crystal & space group & system & method & remark & result \\
\hline
TaRu3B & Pm-3m & neutral B vacancy, 35-atom cell, from the pure elements & r2SCAN+rVV10 & - & E_f -0.13 eV \\
Ag2Te3 & Immm & (010) surface, 13.0 Å film & HSE06 & doubtful: it includes the strain energy of another functional's geometry & surface energy γ 0.39 J m⁻² \\
Al2GaP2Sb & I-4m2, tetragonal & (100)-oriented surface, 4.0 Å thick & HLE16 & - & electron affinity 4.33 eV \\
ordered NbW0.5Mo0.5 & P4/mmm, tetragonal & neutral antisite W on the Mo sublattice (W_Mo), 32-atom host supercell & HSE06 & - & N(E) within ~0.4 eV of E_F 0.596 states/eV per atom \\
ordered In0.5Ga0.5S & Cm, monoclinic & ultrathin sheet, thickness 1 layer & LDA & doubtful & E_vac − E_VBM 5.62 eV \\
Ge2O3 & R-3 & - & r2SCANh & - & median energy of optical transitions 9.005 eV \\
CuZn3Ga & Cmcm & (100) surface, 6.4 Å film & r2SCAN & - & avg. NN distance r_NN 2.552 Å; distance between the top and bottom atomic planes of the slab 4.579 Å; shortest interatomic contact 2.508 Å \\
Sc6Zn2CS & C2/m & - & r2SCAN & - & shear sound speed (polycrystalline) 3.471 km/s; Debye temperature derived from elastic moduli 430.1 K \\
V-Mo compound V5Mo7 & C2/m, monoclinic & (100)-oriented surface, 12.9 Å thick & r2SCAN & doubtful & N(E) within ~0.2 eV of E_F 0.738 states/eV per atom \\
ordered Sc0.75Al0.25N & Pmmn, orthorhombic & Ti replacing Sc (Ti_Sc) (site 1 of 3), 16.7% Ti doping & HSE06 & - & calculated largest eigenvalue gap in the neighborhood of the Fermi level 0.800 eV; calculated electronic gap between occupied and empty levels 0.000 eV \\
AgVO3 (silver vanadium oxide) & P1, triclinic & Ta replacing vanadium (Ta_V) (site 3 of 4), 1 of 8 replaced & HSE06 & doubtful: the cells may differ in a second way, such as a distortion that only some of them made, so their differences needn't come from the stated change & calculated largest eigenvalue gap in the neighborhood of the Fermi level 3.207 eV; calculated electronic gap between occupied and empty levels 3.207 eV \\
La2YFe9 & R-3m & - & PBEsol & - & N(E) within ~0.4 eV of E_F 1.065 states/eV per atom; spin polarization around the Fermi energy -30.63 %; maximum spin magnetic moment on a single atom 2.315 μB \\
RbK2Br3 (rubidium potassium bromide) & P-3m1, trigonal & - & PBEsol & - & CBM effective mass 0.37 mₑ \\
CoTi2S4 (cobalt titanium sulfide) & C2/m, monoclinic & (100)-oriented surface, 16.4 Å thick & r2SCAN & doubtful & surface energy γ 1.96 J m⁻² \\
CaSc2MoO6 (calcium scandium molybdenum oxide) & R3, rhombohedral & Cl replacing O (Cl_O) (4-fold site), 1 of 24 replaced & r2SCAN & - & lattice constant a 5.437 Å; cell parameter along the c axis 14.65 Å; average of the 4 shortest interatomic distances from the doping site 2.489 Å \\
Y5Ge3 (yttrium germanide) & P63/mcm, hexagonal & Sc replacing Ge (Sc_Ge), 16.7% Sc doping & rMS-RPBEl & - & N(E) within ~0.4 eV of E_F 0.840 states/eV per atom \\
ordered CuS0.5Te0.5 & I-42d, tetragonal & (110)-oriented surface, 7.7 Å thick & LDA & - & N(E) within ~0.2 eV of E_F 0.532 states/eV per atom \\
Ta3In & - & (110) film, about 7 Å thick, with Mg for the outermost In & mBEEF & - & WF 4.67 eV \\
Au-Zn compound Au2Zn3 & P-3m1, trigonal & - & HSE06 & - & N(E) within ~0.2 eV of E_F 0.272 states/eV per atom \\
AuInSb (gold indium antimonide) & F-43m, cubic & - & rev-vdW-DF2 & - & N(E) within ~0.4 eV of E_F 0.538 states/eV per atom \\
Zn2BeSSe2 & Imm2, orthorhombic & (100)-oriented surface, 7.6 Å thick & HSE06 & - & electron affinity 2.97 eV \\
PdSiGe2P2 & P1, triclinic & - & HSE06 & - & formation energy from the elements -0.25 eV/atom \\
Ti6RhCu & Fmmm & Ni substituting for Cu, 1 in 4 & MACE-MPA-0 (machine-learned potential) & - & substitution energy -0.61 eV \\
TaNb3Ni16Al4 & P-43m & - & PET-OMat-S (machine-learned potential) & - & formation energy from the elements -0.32 eV/atom \\
CdHgZn2Se4 (cadmium mercury zinc selenide) & P1, triclinic & neutral antisite Cd on the Hg sublattice (Cd_Hg), 32-atom simulation cell, with respect to the elemental phases & PBEsol & - & E_f -0.75 eV \\
RbBe4As3 (rubidium beryllium arsenide) & P4/mmm, tetragonal & - & HSE06 & - & calculated largest eigenvalue gap in the neighborhood of the Fermi level 1.090 eV; calculated electronic gap between occupied and empty levels 1.090 eV \\
Ta-Pd compound Ta2Pd3 & I4/mmm, tetragonal & (110)-oriented surface, 4.0 Å thick & r2SCAN & - & N(E) within ~0.2 eV of E_F 0.933 states/eV per atom \\
Co2Pt & Pnma & (100) surface, 5.1 Å film & r2SCAN & - & N(E) within ~0.2 eV of E_F 0.770 states/eV per atom; spin polarization around the Fermi energy -60.58 %; maximum spin magnetic moment on a single atom 2.182 μB \\
Ta-Nb-Rh compound Ta2Nb5Rh & I4/mmm, tetragonal & neutral Ta vacancy (V_Ta), 32-atom host supercell & LDA & - & N(E) within ~0.4 eV of E_F 0.943 states/eV per atom \\
Sr-Pd-Al compound SrPd2Al & Pmmn, orthorhombic & (010)-oriented surface, 13.8 Å thick & LDA & doubtful: it includes the strain energy of another functional's geometry & surface energy γ 1.32 J m⁻² \\
Ca-Pd-Ag compound Ca6Pd5Ag & Cmmm, orthorhombic & neutral antisite Ca on the Pd sublattice (Ca_Pd) (site 3 of 3), 36-atom simulation cell, with respect to the elemental phases & r2SCAN & - & E_f 1.95 eV \\
Ti4MoN4 & I4/m & (100) surface, 13.2 Å film & HSE06 & - & calculated bandgap 0.00 eV \\